Simulation summary

Q: What does r2SCAN give for Ta2Ru6B (Fm-3m, no. 225)?
A: The formation energy per atom is -0.37 eV atom⁻¹.

Task: estimate the rev-vdW-DF2 result for HSBr (P21, no. 4).
Answer: formation energy per atom -0.05 eV atom⁻¹

Q: What does r2SCAN+rVV10 give for Cs2CaMgBi2 (Pccm, no. 49)?
A: The formation energy per atom is -0.78 eV atom⁻¹.

Q: What does PBE give for RbIr2O6 (Fd-3m, no. 227)?
A: The formation energy per atom is -0.93 eV atom⁻¹.